First-principles data

| formula | system | theory | remark | result |
|---|---|---|---|---|
| HexSH adsorbed on bare Ru(0001) | coverage 0.99 per nm², intact | r2SCAN+rVV10 | at best metastable, as a reacted form is lower in r2SCAN+rVV10 | shortest bond from adsorbate S to surface Ru 2.30 Å; largest adsorption-induced change in S-C bond length 0.030 Å; largest adsorption-induced change in S-H bond length 0.020 Å |
| clean monoclinic ZrO2(-111) surface | etch step *ZrF2 + *O + HF(g) → *ZrF2-F + *O-H (HF splitting its H-F bond; once the site has reacted with 2 HF), lateral cell area of 1.33 nm² | rev-vdW-DF2//r2SCAN+rVV10 | not checked against measurements | energy of adsorption before the reaction step (negative if bound) -0.86 eV |
| (101) face of alpha-cristobalite SiO2 carrying 4.9 hydroxyls per square nanometre as single silanols | adsorbed product of the step O-MoCl3(OH)* + H2O → O-MoCl2(OH)2* + HCl (earlier: MoCl5 binds at O-H and loses Cl as HCl, then H2O replaces the grafted group's Cl with OH, releasing HCl), areal coverage of 0.61 per square nanometer | r2SCAN on r2SCAN+rVV10 geometries | the product may have lower forms | vacuum level (VL) shift due to the adsorbate, referenced to the adsorbate-free surface 0.12 eV |
| 2,2,6,6-tetramethyl-3,5-heptanedione (enol) adsorbed on TiN(111), with a full layer of O in the places of the next N | molecular adsorbate, areal density 0.68 nm⁻² | r2SCAN+rVV10 | an idealized termination; a bond of the surface opens | energy cost of deforming the surface to its adsorbed geometry 1.50 eV; energy cost of distorting the adsorbate from its free geometry to its adsorbed geometry 0.35 eV; adsorbate-surface interaction energy E_int at the adsorbed geometry -3.21 eV; nonlocal vdW term of the adsorption energy -0.61 eV |
| CHCHCHCC bound to the silicon-terminated (10-11) face of hexagonal-phase MoSi2 | - | optB88-vdW//rev-vdW-DF2 | the same calculation in rev-vdW-DF2 missed its lab check | formation energy (reference species: CH4(g), H2(g)) 5.49 eV |
| 2-atom Ir cluster on bare NiSi(010), in the setting Pnma, whose b is the shortest axis | most stable isomer identified, with any surface reaction | r2SCAN+rVV10 | may include a change of the surface itself; it reacts with the surface, and a lower structure may well be missing; the thin slab distorts; the surface is metastable, as it has a lower form | shortest Ir-Ir bond length in the cluster 2.95 Å; shortest distance to a surface Si atom 2.30 Å; sum of the Bader charges of the cluster atoms -3.00 e; ms of the cluster (Hirshfeld, net) 0.0 μB; binding energy of the cluster to the surface, relative to the free cluster in the same frozen geometry (positive if bound) 14.34 eV |
| gallium(III) nitride (GaN) | Sb-for-N substitution, μ_tot(q = +1) = 1 μB, μ_tot(q = 0) = 0 μB | HISS | such values missed their lab check | vertical photoluminescence energy for electron capture at charge +1 2.25 eV; vertical photoionisation energy for electron release from charge state 0 3.37 eV; vertical optical emission energy, defect to valence band, charge 0 before capture 0.68 eV; vertical optical ionization energy, hole to the valence band, initial charge state +1 1.81 eV |
| low-density a-InGaZnO4 (ρ = 5.53 g/cm³) | O atom (bonded to 1 Ga and 2 Zn at 1.83 to 2.10 Å), non-defective cell, melt-quench realization 8 | HSE06 on r2SCAN geometries | such values missed their lab check; a learned potential made the glass; the sign means little, as η is near 1 | C_Q(¹⁷O) 5.27 MHz |
| reaction Si(CH3)(OC(CF3)(CHC(CF3)(O)))* → hfac* + SiCH3* on Cu(111) | hfac: hexafluoroacetylacetonate | harmonic transition-state theory on RPBE//rev-vdW-DF2 | - | log₁₀ of the forward rate constant kf (s⁻¹) at 200 °C 13.0; log₁₀ of the forward rate constant kf (s⁻¹) at 300 °C 13.1; log₁₀ of the forward rate constant kf (s⁻¹) at 400 °C 13.1; lg(k_rev/s⁻¹) at 300 °C, site-normalised, unit coverages 9.8 |
| amorphous WO3 with 4.1 × 10¹⁴ OH/cm² (model of W native oxide) | reaction Hacac → acac* + H* (by O-H scission; Hacac = acetylacetone (enol)), lateral cell area: 1.46 nm² | HSE06-D3(BJ)//r2SCAN+rVV10 | not checked against measurements; one patch of a glass that a learned potential made | ΔE, separated reactants → adsorbed products -1.17 eV |
| O_i in a-In-Ga-Zn-O (In:Ga:Zn = 3:1:2) | at a site where it rests at charge 0 as a peroxide ion, with O bonded to Zn at 2.02 Å, and O bonded to Zn at 1.93 Å, Ga at 1.98 Å, In at 2.39 Å, Fermi level at the conduction band minimum, against ½O2 | r2SCAN | a learned potential made the glass; not checked against measurements, and a related check on crystals missed; a single hole may be bound too weakly; one site in one model | energy of formation for charge state -1 0.40 eV |
| layered hexagonal (held flat) ZnO with Li on 4.17% of the cation sites and Ga on 4.17% of the cation sites | stress-free, one quasi-random Zn44Li2Ga2O48 cell | r2SCAN+rVV10 | not checked against measurements | energy relative to the wurtzite phase 96.5 meV per formula unit |
| neutral In–P bond hydrolysis in InCl2(H2O)–PH2 (InP cluster model) in water | 3 extra explicit H2O, pure water, hydrolysis reaction | B3LYP-D4/C-PCM | this method missed its lab check; the metal has fewer neighbors than in many solids, so may react far more easily than its film; the metal may hold too few waters; ωB97M-V's barriers on metals are below measured ones | free energy difference at 25 °C between the two points that fix the ωB97M-V barrier (upper minus lower) 67.6 kJ/mol |
| SiH3(NMe2) adsorbed on hydroxylated monoclinic HfO2(-111), with 2.3 terminal OH, 2.3 bridging OH and 2.3 H2O per nm² | molecular adsorbate, areal density 0.76 nm⁻² | HSE06-D3//r2SCAN+rVV10 | not checked against measurements | electronic adsorption energy ΔE_ads, exothermic negative -1.15 eV |
| bare Cu(111) versus amorphous SiO2 with 4.1 OH per nm² | initial uptake of tris(dimethylamino)silane after the inhibitor (dimethylamino)trimethylsilane (100 Pa; a layer with a one-molecule gap in each cell wherever it stays), precursor at 10 Pa | transition-state theory on optB88-vdW//r2SCAN+rVV10 (no better than guessing on published processes) | r2SCAN+rVV10 missed its lab check on sticking probabilities; first steps on ideal surfaces, not a film's selectivity; one patch of a glass that a learned potential made; the slab has a lower form; this approach missed its lab check on selectivity; uptake on Cu(111) may be too high; uptake on SiO2 is rough | lg of the substrate-to-substrate uptake rate ratio, Cu(111) divided by SiO2, T = 150 °C 7.9; lg of the substrate-to-substrate uptake rate ratio, Cu(111) divided by SiO2, T = 250 °C 7.2 |
| amorphous mixed oxide of indium, gallium and zinc in the atomic proportions 1:1:4 | O atom (neighbours Zn at 1.90 Å (which has 4 O), Zn at 1.99 Å (4 O), In at 2.16 Å (6 O); 3.13 Å from the defect) at interstitial H (charge -1; as H on metal; nearest metals Zn at 1.7 Å, In at 1.9 Å, Zn at 2.5 Å, In at 2.9 Å and Zn at 3.2 Å) | LAK on r2SCAN geometries | such values missed their lab check; a learned potential made the glass; usually not the lowest form at this charge; the sign means little, as η is near 1 | C_Q(¹⁷O) 4.32 MHz; asymmetry ηQ of the quadrupole coupling tensor 0.99 |